When Ta interstitial migration in diamond-cubic germanium (2+ charge state, unpaired electrons: 3) is calculated with HSE06, the E_mig for diffusion in three dimensions is 1.42 eV.
When monoclinic KV₄O₈ [C2/m] is calculated with r²SCAN+U, the heat of formation is -2.5 eV per atom.
When the (101) α-BaAl₂Ge₂ surface (terminated by Ge over Al and Ge) is calculated with r²SCAN, the surface energy averaged over both terminations is 0.80 J/m2 and the average tensile surface stress (τ_11 + τ_22)/2 is 0.4 N/m.
We ran HSE06 on C on Ga's site next to S on N's site in wurtzite GaN [P63mc] (remark: the host may rearrange around C_Ga–S_N(0); shallow levels aren't counted) and found that its minimum stable charge is 0 e.
We ran HSE06 on Ga_Zn-Si_Ga in monoclinic InGaZnO₄ (IGZO) [P2/m] (an ordered alloy) (remark: shallow levels aren't counted) and found that its only stable defect charge is 2 e.
We ran r²SCAN+rVV10 on the (100) monoclinic BaAgScTe₃ surface [P2₁/m] (terminated by Ag over Te) and found that its surface relaxation Δz of the outer Ag atoms (relative to the slab center, outward positive) is -0.49 Å.
We ran r²SCAN with HSE06 band edges on La_Ca in titanite-type CaAlSiO₄F (in the growth that favours it most) (remark: further charges may be stable) and found that its formation energy at the VBM for charge state +1 is -3.71 eV and its formation energy at the VBM for charge state -1 is 9.82 eV.
When V_Sb in tetragonal InAlSb₂ [P4̄m2] is calculated with r²SCAN+rVV10 with HSE06 band edges (remark: further charges may be stable), the ZPL of the conduction-band-to-defect transition (initial charge state +1) is 0.67 eV, the relaxation energy for electron capture in charge state +1 is 0.27 eV, the avg. phonon energy (e⁻ capture at q = +1) is 9 meV, the lower-bound estimate of the Huang–Rhys parameter S for electron trapping in charge state +1 is 31.2, the classical ΔE_b for nonradiative electron capture at charge +1 is 0.14 eV and the peak photon energy emitted if electron capture by the +1 charge state is radiative is 0.39 eV.
We ran r²SCAN with HSE06 band edges on V_La in orthorhombic La₂NBr₂F [Ibam] (remark: further charges may be stable) and found that its ZPL of the conduction-band-to-defect transition (initial charge state +2) is 1.92 eV, its relaxation energy for electron capture in charge state +2 is 0.95 eV, its avg. phonon energy (e⁻ capture at q = +2) is 92 meV, its classical ΔE_b for nonradiative electron capture at charge +2 is 0.25 eV, its peak photon energy emitted if electron capture by the +2 charge state is radiative is 0.97 eV and its photoluminescence linewidth at 300 K for recombination of a conduction-band electron with the defect in charge state +2 is 0.72 eV.
We ran r²SCAN+rVV10 with HSE06 band edges on Ag_In in tetragonal AgIn₂PSe₂ [I4̄m2] (in the growth that favours it most) (remark: further charges may be stable) and found that its formation energy at the VBM for charge state 0 is 2.05 eV, its formation energy at the VBM for charge state -1 is 2.06 eV and its formation energy at the VBM for charge state -2 is 2.91 eV.
We ran r²SCAN on the (100) surface of quaternary Heusler CrFeCoGa [F-43m] (ending in CrGa over FeCo) and found that its workfunction is 4.0 eV.
When N_Sb in orthorhombic Ba₅Sb₄ [Cmce] (site 8f at 0 0.11 0.61, in the growth that favours it most) is calculated with r²SCAN+rVV10 with HSE06 band edges (remark: further charges may be stable), the formation energy at the VBM for charge state 0 is 2.40 eV.
We ran r²SCAN on the (101) monoclinic Sc₅S₇ surface [C2/m] (terminated by S over S, S and Sc) and found that its surface relaxation Δz of the outer S atoms (relative to the slab center, outward positive) is -0.21 Å.
We ran r²SCAN with HSE06 band edges on P_S in trigonal CuScS₂ [P3m1] (site 1c at 2/3 1/3 0.14) and found that its acceptor ionization energy (0/1-) is 0.08 eV and its acceptor level (0/1-) below E_c is 1.81 eV.
When F_O in trigonal YAlTeO₆ [P3̄1c] (in the growth that favours it most) is calculated with r²SCAN with HSE06 band edges (remark: further charges may be stable), the energy of defect formation with the Fermi level at the gap centre is 0.92 eV.
We ran r²SCAN with HSE06 band edges on Znᵢ in orthorhombic Sr₂ZnO₃ [Pnma] (in the growth that favours it most) (remark: further charges may be stable) and found that its energy of defect formation with the Fermi level at the gap centre is 2.52 eV.